Computed values

Crystal	Space group	Theory	Result
ordered In0.5Al0.5Cl3	C2	r2SCAN+rVV10	energy above the hull (EAH) 9 meV/atom; crystal binding energy relative to isolated atoms 3.43 eV atom⁻¹; ρ 3.04 g/cm3
Sn2RuZr6	P-62m	r²SCAN	calculated band gap including spin-orbit coupling 0.00 eV